Within ωB97M-V//r2SCAN+rVV10, the etch step *Hf + *OH + HF(g) + H2O(g) → *Hf-F + H2O(g) + H2O(g) (HF turning OH into H2O, with H2O as the proton's relay) on amorphous HfO2 with 6.7 OH per nm² (1.19 nm² cell) (remark: not checked against measurements; a better way to the gas may need less; one patch of a glass that a learned potential made) is found to have a total desorption energy of both gaseous products of 1.14 eV.
Within HSE06-D3(BJ)//r2SCAN+rVV10, the etch step (*O)SnF3 + HF(g) + H2O(g) → *OH + H2O(g) + SnF4(g) (HF breaking the last Sn-O back bond, with H2O as the proton's relay; once the site has reacted with 2 HF; Sn in place of the reacting Si atom; the site also has a dative bond to *OH) on α-cristobalite SiO2 cut along the (101) plane and hydroxylated to 4.9 Q³ Si–OH groups per nm² (1.63 nm² surface cell) (remark: not checked against measurements; a better way to the gas may need less; other bonds change too) is found to have a total desorption energy of the two gaseous products of 2.12 eV.